First-principles data

Q: What does r²SCAN+rVV10 give for the reaction O-H* + Hf(NMe2)4 → O-Hf(NMe2)3* + HNMe2 (Hf(NMe2)4 = tetrakis(dimethylamido)hafnium) at a full inhibitor layer of bis(dimethylamino)dimethylsilane (bound by SiMe2(NMe2)2 + H* → SiC4H12N* + C2H7N; 3.1 per nm²), less one molecule per cell, on a-Ta2O5 (4.7 OH/nm²) (1.27 nm² supercell) (remark: not checked against measurements; one patch of a glass that a learned potential made; the slab has a lower form)?
A: The reaction energy from the separated reactants to the adsorbed products is -1.61 eV and the reaction energy from the separated reactants to the separated products is -1.26 eV.

Task: estimate the transition-state theory on optB88-vdW//r²SCAN+rVV10 (no better than guessing on published processes) result for the initial uptake of MoO2Cl2 after the inhibitor butylphosphonic acid (100 Pa; a layer with a one-molecule gap in each cell wherever it stays) on TiN(100) (bare) versus OH-terminated a-HfO2 at 6.7 per nm² (p_precursor = 10 Pa) (remark: r2SCAN+rVV10 missed its lab check on sticking probabilities; first steps on ideal surfaces, not a film's selectivity; one patch of a glass that a learned potential made; the limits are for a further step that takes 1 s or no time; this approach missed its lab check on selectivity; uptake on HfO2 is rough; uptake on TiN(100) is rough).
Answer: lower-bound estimate of the decadic logarithm of the uptake-rate ratio of TiN(100) to HfO2 at 250 °C -5.5, lower-bound estimate of the decadic logarithm of the uptake-rate ratio of TiN(100) to HfO2 at 400 °C -5.0, lower-bound estimate of the decadic logarithm of the uptake-rate ratio of TiN(100) to HfO2 at 550 °C -4.4, log10(r_TiN(100)/r_HfO2) upper bound (250 °C) -2.6, log10(r_TiN(100)/r_HfO2) upper bound (400 °C) -2.2 and log10(r_TiN(100)/r_HfO2) upper bound (550 °C) -1.9

Task: estimate the DFT-PBEsol result for the Ge–vacancy pair moving on the Ga sublattice in monoclinic gallium sesquioxide (path: the lowest for long-range travel along one line, charge -2) (remark: not checked against measurements).
Answer: lowest principal component of the activation elastic dipole tensor, transition state minus the orientation average of the ground state (positive if the crystal expands) -11.0 eV, middle eigenvalue of ΔP = P_saddle − ⟨P_ground state⟩, with ⟨ ⟩ the average over orientations (positive for lattice expansion) -3.6 eV and largest principal value of the saddle-point elastic dipole tensor relative to the orientationally averaged ground-state dipole tensor (positive for lattice expansion) 7.0 eV

Task: estimate the r²SCAN+rVV10 result for F2 on bare NiSi(010), Miller indices referred to the Pnma cell with b as the short axis (coverage 0.89 per nm², reacted: split into 2 × F (on Si), 1 F-F bond opened) (remark: the thin slab distorts; the surface is metastable, as it has a lower form).
Answer: shortest adsorbate–surface F–Si distance 1.60 Å

Task: estimate the HSE06 on r²SCAN+rVV10 geometries result for perovskite CaTiO3 with 2 Ti replaced by Hf in a supercell of 8 formula units (single quasirandom configuration, fully relaxed at zero pressure) (remark: not checked against measurements).
Answer: excess energy over a mechanical mixture of 0.75 perovskite CaTiO3 and 0.25 perovskite CaHfO3 54.2 meV per formula unit

Q: What does optB88-vdW//rev-vdW-DF2 give for the elementary step BH2OH* + * → BH2* + OH* on Mo(110) (remark: not checked against measurements)?
A: The Δ_rE for separately adsorbed species is -0.27 eV.

Task: estimate the PBE0-D3(BJ)//ωB97X-D3(BJ) result for the gas-phase ion-pair formation e⁻ + FeCpCl → FeCp⁺ + Cl⁻ + e⁻ (remark: not checked against measurements).
Answer: thermochemical reaction threshold ΔE(0 K) 7.83 eV

Task: estimate the DFT (r2SCAN) result for the Ru_Cu-O_i pair in cubic copper (Fm-3m) (supercell with 108 lattice sites) (remark: not checked against measurements).
Answer: maximum binding energy among the configurations examined (attraction positive) 0.023 eV

Q: What does RPBE//rev-vdW-DF2 give for the reaction CH3CC* → CH2CC* + H* on Si-terminated IrSi(011) (axes b < a < c)?
A: The forward activation barrier from the adsorbed reactant is 1.32 eV.

Task: estimate the DFT (r2SCAN) result for the P21/c monoclinic phase of ZrO2 with Y dopants at 12.5% of cation sites and charge-neutralizing O vacancies at 3.12% of sites (fully relaxed Zr28Y4O62 supercell, one special quasi-random structure).
Answer: pseudocubic short-axis length 5.198 Å, median of the three pseudocubic lattice parameters 5.240 Å and long-axis lattice parameter of the pseudocubic cell 5.355 Å

Task: estimate the r²SCAN+rVV10 result for diamond(100) slab with O surface coverage of 15.8 atoms per square nanometre, built from the bare (2×1) surface with symmetric dimers (1.01 nm² surface cell) (remark: a rebuilt layer, which a real surface needn't reach; from a provisional projection; r2SCAN+rVV10's magnetism here may be an artefact).
Answer: average back-bond ICOHP to C before surface modification (bonds that stay intact, surface C that receives 1 added O) -10.91 eV and mean ICOHP of the intact C–C back bonds after modification, for surface C bonded to 1 added O -10.46 eV

Q: What does PBEsol ΔSCF on r²SCAN+rVV10 geometries give for an F atom (in F2N; bonded to N, and to Ti of the surface) of reacted NF3 (split into F2N (on Ti) and F (on Ti)) on TiN(111) covered by 2/3 ML O + 1/3 ML OH, both on the N sites that continue the bulk lattice (at a coverage of 1.08/nm²) (remark: its lab check passed, but had no case like this; an idealized termination; other products may be lower)?
A: The BE(F 1s) relative to the Fermi edge with single-line experimental calibration is 685.66 eV.

Q: What does PBE0-D3(BJ)//ωB97X-D3(BJ) give for the reactant complex of the gas-phase reaction HfI4 + SiF(OSiH3)3 → HfFI3 + SiI(OSiH3)3 (singlet; second reactant: a molecular model of a fluoride; surface modeled: silica) (remark: not checked against measurements)?
A: The H − H(separated reactants) at 298 K is -35.4 kJ/mol.

Task: estimate the r²SCAN+rVV10 result for the band of the antisymmetric Si-H stretch of SiH2 bonded to two Si (one mode per cell) at the reacting site after the step Si2H6(g) → Si2H5* + H* (at the two atoms of one dimer (bare Si and bare Si)) on clean Si0.25Ge0.75(001)-2×1 (cell area 2.5 nm²) (remark: the product may have lower forms).
Answer: avg. bond length (stretching bonds) 1.489 Å and axial component of the bond's Cartesian interatomic force constant 16.4 eV/Å²

Q: What does ωB97M-V//ωB97X-D3(BJ) give for gaseous RuBr(CO)4 (name: bromotetracarbonylruthenium)?
A: The multiplicity of the electronic ground state is 2.

Q: What does r²SCAN+rVV10 give for a free-standing (101) film of 5 cation layers cut from tetragonal (P42/nmc) ZrO2 (indexed on a 3.6 × 3.6 × 5.2 Å cell, with 4 × (O added as a peroxide) on each face per 45 Å² cell) (remark: not checked against measurements)?
A: The mean metal–ligand bond distance ⟨d⟩ in metal layer 1 numbered from the termination with the higher vacuum level is 2.156 Å, the mean metal–ligand bond distance ⟨d⟩ in metal layer 2 numbered from the termination with the higher vacuum level is 2.134 Å, the mean metal–ligand bond distance ⟨d⟩ in metal layer 3 numbered from the termination with the higher vacuum level is 2.151 Å, the mean metal–ligand bond distance ⟨d⟩ in metal layer 4 numbered from the termination with the higher vacuum level is 2.133 Å and the mean metal–ligand bond distance ⟨d⟩ in metal layer 5 numbered from the termination with the higher vacuum level is 2.158 Å.

Task: estimate the DFT (r2SCAN) result for self-trapped holes (a peroxide at charge +2) in amorphous Ga-Zn oxide (Ga:Zn = 1:1) (on atoms within a few Å of an O site at the top of the valence band, originally bonded to Zn at 1.84 Å, Zn at 1.85 Å, Zn at 1.94 Å) (remark: a learned potential made the glass; not checked against measurements, and a related check on crystals missed; one site in one model; the holes would rather be in the valence band).
Answer: (+2/0) CTL below the CBM 2.18 eV and (+2/0) CTL above the VBM -0.48 eV

Task: estimate the DFT (r2SCAN) result for an O vacancy with added F near the interface of amorphous HfO2 on amorphous In3GaZn2O8 (0.0 Å into the amorphous HfO2 from interface 2) (remark: one site in one model; includes a wider rearrangement of the stack; a lower structure may be missing; not checked against measurements).
Answer: reaction energy for defect passivation using F2 molecules as source or sink of atoms, Fermi level at the middle of the amorphous In3GaZn2O8 band gap (exothermic negative) -3.56 eV and E_reaction (passivation by HF, −1/2 H2) at E_F = E_midgap of a-In3GaZn2O8, negative for exothermic -0.75 eV

Q: What does ωB97M-V//PBE0-D3(BJ) give for the gas-phase reaction Ge(nBu)Cl3 → GeHCl3 + C4H8 (C4H8: 1-butene) (remark: not checked against measurements)?
A: The enthalpy of reaction at 298 K is 134.3 kJ/mol, the free energy change ΔG for the reaction at 298 K, 1 bar is 85 kJ/mol, the free energy change ΔG for the reaction at 500 K, 1 bar is 49 kJ/mol and the free energy change ΔG for the reaction at 700 K, 1 bar is 12 kJ/mol.

Q: What does ωB97M-V//ωB97X-D3(BJ) give for the gas-phase dissociative ionization e⁻ + SnCl4(PMe3) → SnCl4 + PMe3⁺ + 2 e⁻ (remark: not checked against measurements)?
A: The thermochemical reaction threshold ΔE(0 K) is 8.65 eV.

Task: estimate the scalar-relativistic PBE0 result for an isolated neutral Sb–Au atom pair (CM-frame energies, classical scattering off the repulsive wall of the lowest electronic state found) (remark: not checked against measurements).
Answer: σ_MT(E = 100 eV) 5.77 Å², σ_MT(E = 300 eV) 3.85 Å², σ_MT(E = 1000 eV) 2.22 Å² and σ_MT(E = 3000 eV) 1.25 Å²

Task: estimate the r²SCAN+rVV10 result for the reaction O-H* + HfCl4 → O-HfCl3* + HCl (first ligand exchange) on amorphous InGaZnO4 with 6.9 OH per nm² (1.16 nm² cell) (remark: one patch of a glass that a learned potential made).
Answer: ZPE correction to the apparent activation barrier, measured from the separated reactants -0.10 eV and difference in zero-point energy between the separated products and the separated reactants (products minus reactants) -0.10 eV

Task: estimate the r²SCAN+rVV10 result for the reaction O-H* + Ru(EtCp)(NC4H4) → O-Ru(EtCp)* + pyrrole (Ru(EtCp)(NC4H4) = (ethylcyclopentadienyl)(pyrrolyl)ruthenium) at a full inhibitor layer of acetic acid (bound by AcOH + OH* → C2H3O2* + H2O; 3.4 per nm²), less one molecule per cell, on a-SiO2 (4.1 OH/nm²) (1.45 nm² supercell) (remark: one patch of a glass that a learned potential made; the slab has a lower form).
Answer: reacting H-N distance at the transition state 1.04 Å, reacting Ru-O distance at the transition state 2.56 Å, reacting O-H distance at the transition state 1.74 Å, reacting Ru-N distance at the transition state 2.59 Å, d(Ru–C)_TS, shortest of 4 reacting pairs 2.22 Å and reacting Ru-C distance at the transition state, longest of 4 2.33 Å

Task: estimate the PBEsol ΔSCF on HSE06 geometries result for a C atom (bonded to 1 H at 1.08 Å and 3 Si at 1.86 to 1.87 Å; bonded to the added H; 3.9 Å into the 4H-SiC from the interface at the Si face (0001) of 4H-SiC) at a Si vacancy with added 4 H (charge 0; 3.2 Å into the 4H-SiC from the interface at the Si face (0001) of 4H-SiC) in a stack of SiO2 on the polar faces of 4H-SiC (remark: atoms' shifts narrowly missed their lab check; one small model of the interface).
Answer: C 1s XPS chemical shift from the mean binding energy in the defect-free 4H-SiC interior -0.03 eV, initial-state component of the C 1s binding-energy shift, referenced to the average peak position inside pristine 4H-SiC -0.30 eV and screening term in ΔE_B(C 1s), with the mean line inside the defect-free 4H-SiC taken as zero 0.27 eV

Task: estimate the PBE0-D3(BJ)//ωB97X-D3(BJ) result for gaseous SnMe2(SiH3) (name: dimethyl(silyl)tin) (remark: not checked against measurements).
Answer: IE_v 7.22 eV, first adiabatic ionization energy 6.42 eV, EA_v 1.11 eV, adiabatic electron affinity EA_ad 1.83 eV and E(neutral) − E(anion) at the anion's equilibrium geometry 2.30 eV

Q: What does hybrid DFT (HSE06) give for Ga on Al's site in wurtzite AlN (P63mc) (in its lowest form at each charge) (remark: not checked against measurements)?
A: The relaxation volume in charge state 0 is 2.0 Å³, the rate of change of formation energy with (001) in-plane biaxial tensile strain at charge 0 is -29 meV/% and the strain derivative of the defect formation energy under uniaxial tension along [100], charge state 0 is -10 meV/%.

Task: estimate the DFT (r2SCAN) result for an O atom (bonded to 2 In and 1 Ga; 1.81 Å from the defect) at interstitial H (charge +1; as a hydroxyl; nearest metals Ga at 2.5 Å, In at 2.5 Å, In at 2.5 Å, Zn at 2.7 Å and In at 3.3 Å) in amorphous 4:1:1 indium-gallium-zinc oxide (remark: such values missed their lab check; a learned potential made the glass).
Answer: ¹⁷O QCC (C_Q) 2.39 MHz and quadrupolar asymmetry parameter η_Q 0.81

Task: estimate the DFT-PBEsol result for w-AlN:Er with Er at 8.33% of cation sites (fully relaxed, single Al44Er4N48 SQS, single domain) (remark: not checked against measurements).
Answer: C11 337 GPa, C12 137 GPa, C13 115 GPa, C33 303 GPa and C44 101 GPa

Task: estimate the optB88-vdW//r²SCAN+rVV10 result for the reaction MoCl5 → MoCl5* (between the inhibitors) at a full inhibitor layer of ethanol (bound by EtOH → C2H5O* + ½ H2; 6.7 per nm²), less one molecule per cell, on bare W(110) (1.48 nm² cell) (remark: not checked against measurements; the adsorbed precursor is ionized, so this holds only at about one per cell; the inhibitors move aside, over an unknown barrier; the reference layer relaxed to a lower form; the top may be a constrained point on the way into the layer).
Answer: reaction barrier from the adsorbed state 0.81 eV

Q: What does DFT-PBEsol give for wurtzite Al0.75Sc0.25N doped with Ge (6.25% of cation sites), charge-compensated by cation vacancies (2.08% of cation sites) (fully relaxed Al32Sc12Ge3N48 supercell, one special quasi-random structure)?
A: The ε_11^S (static, ⊥ c) is 9.89 and the ε_33^S (static) is 13.08.

Q: What does transition-state theory on rev-vdW-DF2//r²SCAN+rVV10 give for the reaction MoCl5 → MoCl4* + Cl* (with one of the surface's O pulled off it and onto the Mo) on a-TiO2 (4.1 OH/nm²) (1.46 nm² surface unit cell, gas-phase pressure of 10 Pa) (remark: this method missed its lab check on sticking probabilities; a higher saddle may lie on the way; includes a surface proton's move; one patch of a glass that a learned potential made; other bonds change too)?
A: The activation energy of the reaction from the adsorbed state, from the local Arrhenius slope at 250 °C is 0.11 eV, the log10 of the rate constant from the adsorbed state in s⁻¹ at 250 °C is 11.7 and the log10 of the one-way (forward) rate per site in s⁻¹ at 250 °C, with no reverse reaction is 4.1.

Q: What does DFT-PBEsol give for Y:ZrO2 in the antipolar Pbca phase, 6.25 cation% Y, with compensating V_O on 1.56% of O sites (in-plane cell vectors of the polar phase's (111) plane scaled by +3% biaxial strain, own orientation of lowest energy, one special quasi-random Zr30Y2O63 cell) (remark: not checked against measurements)?
A: The total energy minus that of the monoclinic film is 44.3 meV per formula unit.